DFT results

The O atom (of those within 4 Å) whose 1s level changes most at an O vacancy holding two H (charge 0) in amorphous mixed oxide of indium, gallium and zinc in the atomic proportions 4:1:1 was studied in r²SCAN (remark: such values missed their lab check; a learned potential made the glass; some sites include a lasting rearrangement of the glass), where its unsigned ¹⁷O QCC (C_Q), avg. of 7 sites equals 3.82 MHz, its min abs(C_Q) of ¹⁷O over 7 sites equals 2.57 MHz, its largest absolute ¹⁷O quadrupole coupling constant C_Q among 7 sites equals 5.83 MHz and its 1σ spread in the magnitude of C_Q(¹⁷O) across 7 sites equals 1.15 MHz.
A hydroxyl's O at interstitial H (charge -1; with two electrons trapped on metals) in InGaZnO$_4$ (amorphous, quench rate = 3 K/ps) was studied in HSE06 on r2SCAN geometries (remark: such values missed their lab check; a learned potential made the glass; some sites may ionize in a larger cell; some sites aren't minima in HSE06; most sites include a lasting rearrangement of the glass; most sites are probably less stable than at charge +1), where its 4-site mean of the magnitude of C_Q = eQV_zz/h for O-17 bound to 1 In and 1 Zn equals 5.97 MHz.